DFT results

At the HSE06 on r2SCAN+rVV10 geometries level, a free-standing (001) film of 3 cation layers cut from polar orthorhombic (Pca21) HfO2 (polar axis c, with 2 H2O taken up on each face and 1 × (H⁺ taken off on the positive face and H⁺ added on the negative face) per 26 Å² cell) (remark: not checked against measurements; sensitive to the arrangement of H) shows a vacuum level offset ΔE_vac (positive polar face minus negative polar face) of 0.54 eV and an IP − IP_bare (each from the bulk valence band edge and averaged over both faces) of -1.80 eV.

According to ωB97M-V/SMD//B3LYP-D4, the third activated complex of the reaction in which H₃PO₄ splits the germanium–oxygen bond of GeCl₃-OGeH₃ (a cluster mimicking GeO₂) in aqueous solution (3 further explicit waters, etchant at 1 mol/L, associative path; at this point: Ge-O breaks) has a Ge-O Wiberg bond order (bond to the leaving group) of 0.11, an intrinsic atomic orbital partial charge on the central germanium atom of 1.25 e and an intrinsic atomic orbital (IAO) charge of the departing oxygen of -0.81 e.

At the optB88-vdW//r2SCAN+rVV10 level, methoxo(methyl)bis(methylcyclopentadienyl)hafnium adsorbed on Cu(111) (clean surface) (1.48 nm² supercell) (remark: not checked against measurements) shows a molecular adsorption energy, E(surface + molecule) − E(surface) − E(molecule) of -1.08 eV.

According to ωB97M(2)//PBE0-D3(BJ), the gas-phase reaction Cu(Me-amd) → CuH + CH3NC(CH3)NCH2 (Me-amd: N,N'-dimethylacetamidinate) (remark: the same calculation in ωB97M-V missed its lab check on main-group barriers; the saddle lies below the separated products) has a ΔH‡(298 K), single step of 50.4 kJ mol⁻¹.